[PET-OMat-S (machine-learned potential)] Rh₇Ga in Fm3̄m, no. 225 (remark: without LO-TO splitting): highest Γ-point phonon frequency = 255 cm-1
[r2SCAN] BaCu₄P₂ in R3̄m, no. 166 (remark: without LO-TO splitting): highest Γ-point phonon frequency = 298 cm-1